Calculated properties

Li3FeN2 (P-4m2) by r2SCAN meta-GGA -> bulk modulus B 106 GPa